DFT results

* amorphous 3:1:2 indium-gallium-zinc oxide, Zn atom (bonded to 4 O; 3.79 Å from the defect) at an O vacancy holding one H (charge +1; as H on metal; the missing O was bonded to 2 In and 1 Ga; nearest metals In at 2.0 Å, In at 2.4 Å, Ga at 2.4 Å, Ga at 3.2 Å and Zn at 3.5 Å): LAK on r2SCAN geometries (remark: such values missed their lab check; a learned potential made the glass) quadrupole coupling C_Q of ⁶⁷Zn 25.3 MHz
* low-density amorphous InGaZnO<sub>4</sub> (5.53 g/cm³), Zn atom (bonded to 4 O; 2.81 Å from the defect) at interstitial H (charge -1; as a hydroxyl; nearest metals Zn at 2.5 Å, Ga at 2.6 Å, In at 2.7 Å, Zn at 2.8 Å and Ga at 3.0 Å): r²SCAN (remark: such values missed their lab check; a learned potential made the glass; the structure isn't a minimum in HSE06; metals trap two of the electrons, and in HSE06 such forms are almost never as stable as charge +1; includes a lasting rearrangement of the glass) quadrupole coupling C_Q of ⁶⁷Zn 26.8 MHz, field-gradient asymmetry η 0.38
* amorphous 1:1:4 indium-gallium-zinc oxide, Zn atom (bonded to 4 O; to 5 O without the defect; 3.62 Å from the defect) at an O vacancy (charge 0; the missing O was bonded to 1 In, 1 Ga and 1 Zn; nearest metals Ga at 1.4 Å, Zn at 1.5 Å, In at 2.8 Å, Ga at 3.3 Å and Zn at 3.5 Å): HSE06 on r2SCAN geometries (remark: such values missed their lab check; a learned potential made the glass) quadrupole coupling C_Q of ⁶⁷Zn -8.7 MHz
* amorphous In-Ga-Zn oxide (In:Ga:Zn = 5:1:6), Zn atom (bonded to 5 O; 3.03 Å from the defect) at an O vacancy holding one H (charge -1; as H on metal; the missing O was bonded to 2 In and 2 Zn; nearest metals Zn at 1.8 Å, In at 2.0 Å, Zn at 2.3 Å, In at 2.7 Å and In at 3.7 Å): LAK on r2SCAN geometries (remark: such values missed their lab check; a learned potential made the glass; it may ionize in a larger cell; metals trap two of the electrons, and in HSE06 such forms are almost never as stable as charge +1) quadrupole coupling C_Q of ⁶⁷Zn 18.6 MHz
* amorphous 2:1:1 indium-gallium-zinc oxide, Zn atom (neighbours O at 1.91, 1.93 and 1.99 Å; H at 1.66 Å; nearest metal Zn at 2.74 Å; 1.66 Å from the defect) at an O vacancy holding one H (charge -1; as H on metal; the missing O was bonded to 2 In and 2 Zn; nearest metals Zn at 1.5 Å, Zn at 2.1 Å, In at 2.5 Å, In at 2.5 Å and In at 2.9 Å): LAK on r2SCAN geometries (remark: such values missed their lab check; a learned potential made the glass; it may ionize in a larger cell; metals trap two of the electrons, and in HSE06 such forms are almost never as stable as charge +1; includes a lasting rearrangement of the glass; the sign means little, as η is near 1) quadrupole coupling C_Q of ⁶⁷Zn 6.5 MHz, field-gradient asymmetry η 0.96
* amorphous In-Ga-Zn oxide (In:Ga:Zn = 1:3:6), Zn atom (bonded to 5 O at 1.92 to 2.49 Å), defect-free, quenched sample 2: HSE06 on r2SCAN geometries (remark: such values missed their lab check; a learned potential made the glass) quadrupole coupling C_Q of ⁶⁷Zn 20.7 MHz
* amorphous 1:1:2 indium-gallium-zinc oxide, Zn atom (bonded to 4 O; 2.58 Å from the defect) at interstitial H (charge -1; as a hydroxyl; nearest metals Zn at 2.3 Å, Zn at 2.5 Å, Zn at 2.6 Å, In at 2.9 Å and Zn at 2.9 Å): HSE06 on r2SCAN geometries (remark: such values missed their lab check; a learned potential made the glass; it may ionize in a larger cell; metals trap two of the electrons, and in HSE06 such forms are almost never as stable as charge +1; includes a lasting rearrangement of the glass) quadrupole coupling C_Q of ⁶⁷Zn -32.1 MHz
* amorphous oxide of In and Zn in the atomic ratio 1:5, Zn atom (bonded to 4 O; 3.03 Å from the defect) at an O vacancy (charge +2; the missing O was bonded to 4 Zn; nearest metals Zn at 1.7 Å, Zn at 2.1 Å, Zn at 2.9 Å, Zn at 2.9 Å and Zn at 3.0 Å): HSE06 on r2SCAN geometries (remark: such values missed their lab check; a learned potential made the glass) quadrupole coupling C_Q of ⁶⁷Zn -14.0 MHz